First-principles data

DFT-PBEsol run on ScCuIn₂ in Cmcm, No. 63 finished: shear modulus = 40 GPa, Young's modulus = 105 GPa
r²SCAN+rVV10 run on Y₂In₂Se₅ in P3m1, No. 156 finished: volume = 27.7 Å³/atom